Computed values

| Crystal | Symmetry | System | Theory | Remark | Result |
|---|---|---|---|---|---|
| copper | Fm-3m, No. 225 | Co-P pair (Co on Cu's site and P on Cu's site), 108-site supercell, 4.38 Å apart, on lattice sites 4.37 Å apart, sharing 2 host neighbours | r2SCAN | this method missed its lab check on indium's pairs in Cu and Ag; a lower filling of the d orbitals may be missing | E_b (positive if bound) 0.009 eV |
| one Re atom on free-standing monolayer 1H-MoTe2 with O in place of one Te of the upper face | - | - | HSE06+rVV10 on r2SCAN+rVV10 geometries | the same calculation in r2SCAN+rVV10 missed its lab check | E_b at the lowest-energy site, relative to the free atom (positive = bound) 5.28 eV; energy of the transition state for crossing the sheet, with the free atom as zero -3.57 eV; energy of the lowest-energy site referenced to the adatom on the pristine sheet -4.02 eV; energy at the through-sheet saddle point with respect to an adatom on the defect-free sheet -2.31 eV |
| Bi single atom on pristine 1T-phase SnS2 monolayer, free-standing | - | - | r2SCAN+rVV10 | this method missed its lab check; may not be converged; a lower state that displaces an atom of the sheet isn't counted | E_b at the lowest-energy site, relative to the free atom (positive = bound) 0.74 eV; energy at the most stable site relative to bulk Bi 1.81 eV |
| ruthenium metal | P63/mmc, No. 194 | Al-S pair (Al on Ru's site and S on Ru's site), 96-site supercell | r2SCAN | this method missed its lab check on indium's pairs in Cu and Ag; the interaction reaches far, so further shells and periodic images may matter | binding energy (most stable structure identified, positive for attraction and negative for repulsion) 0.297 eV |
| aluminum | Fm-3m, No. 225 | Ru-H pair (Ru on Al's site and interstitial H), 108-site supercell, 1.68 Å apart, sharing 4 host neighbours, H beside 5 Al | RPBE on rescaled r2SCAN geometries | not checked against measurements | E_b (positive if bound) -0.041 eV |
| Ir | Fm-3m | Mn-H pair (Mn on Ir's site and interstitial H), 108-site supercell, 3.28 Å apart, sharing 3 host neighbours, H beside 6 Ir | PBEsol on rescaled r2SCAN geometries | not checked against measurements | E_b (positive if bound) 0.027 eV |
| one Cr atom on free-standing monolayer 1H-MoS2 with two S vacancies, one in each face and as close as they can be, at 4% biaxial tension | - | - | HSE06+rVV10 on r2SCAN+rVV10 geometries | the same calculation in r2SCAN+rVV10 missed its lab check | E_b at the lowest-energy site, relative to the free atom (positive = bound) 3.25 eV; energy of the transition state for crossing the sheet, with the free atom as zero -1.40 eV; energy of the lowest-energy site referenced to the adatom on the pristine sheet -1.37 eV; energy at the through-sheet saddle point with respect to an adatom on the defect-free sheet 0.48 eV |
| Mo | Im-3m | H-P pair (interstitial H and P on Mo's site), 108-site supercell, 2.91 Å apart, sharing 2 host neighbours, H beside 4 Mo | PBEsol on rescaled r2SCAN geometries | not checked against measurements | E_b (positive if bound) 0.060 eV |
| single Sc adatom on a free-standing pristine GaSe monolayer | - | - | HSE06+rVV10 on r2SCAN+rVV10 geometries | the same calculation in r2SCAN+rVV10 missed its lab check; may not be converged; a lower state that displaces an atom of the sheet isn't counted | E_b at the lowest-energy site, relative to the free atom (positive = bound) 2.19 eV |
| NiAl | Pm-3m | Mn-O pair (Mn on Al's site and O off-centre on a vacant Ni site), CsCl type structure, 108-site supercell, 2.11 Å apart, on lattice sites 2.48 Å apart, sharing 3 host neighbours, O beside 3 Al and 1 Ni | RPBE on rescaled r2SCAN geometries | not checked against measurements; may include binding to the vacancy beside O | E_b (positive if bound) 0.100 eV |
| Pb adatom on a free-standing 1T-HfS2 monolayer containing a single top-layer S vacancy | - | - | HSE06+rVV10 on r2SCAN+rVV10 geometries | the same calculation in r2SCAN+rVV10 missed its lab check | E_b at the lowest-energy site, relative to the free atom (positive = bound) 3.08 eV; energy of the transition state for crossing the sheet, with the free atom as zero 1.46 eV; energy of the lowest-energy site referenced to the adatom on the pristine sheet -1.27 eV; energy at the through-sheet saddle point with respect to an adatom on the defect-free sheet 3.27 eV |
| rhodium metal | Fm-3m, No. 225 | Mn-Mn pair (Mn on Rh's site), 108-site supercell, 3.78 Å apart, on lattice sites 3.81 Å apart, sharing 4 host neighbours, parallel moments | PBEsol on rescaled r2SCAN geometries | the same calculation in r2SCAN missed its lab check on indium's pairs in Cu and Ag | E_b (positive if bound) -0.023 eV |
| Y single atom on pristine 1T-phase PtS2 monolayer, free-standing | - | - | RPBE on r2SCAN+rVV10 geometries | the same calculation in r2SCAN+rVV10 missed its lab check; at its deepest site the atom has taken the place of one Pt, which it pushed off | E_b at the lowest-energy site, relative to the free atom (positive = bound) 5.38 eV |
| nickel monosilicide | Pnma, No. 62 | As-O pair (As on Si's site and O off-centre on a vacant Ni site), MnP type structure, 96-site supercell | r2SCAN | not checked against measurements; may include binding to the vacancy beside O | binding energy (most stable structure identified, positive for attraction and negative for repulsion) 0.531 eV |
| one C atom on free-standing monolayer h-BN, six-atom hole of one ring | - | - | r2SCAN+rVV10 | barely checked against measurements | binding energy E_b at the lowest-energy site (with respect to the isolated atom, positive for binding) 6.29 eV; energy of the deepest site relative to adsorption on the pristine sheet -5.23 eV |
| one P atom on free-standing monolayer h-BN with a single B vacancy whose 3 rim atoms are replaced by O | - | - | rev-vdW-DF2 on r2SCAN+rVV10 geometries | barely checked against measurements | binding energy E_b at the lowest-energy site (with respect to the isolated atom, positive for binding) 0.17 eV; energy of the deepest site relative to adsorption on the pristine sheet -0.01 eV |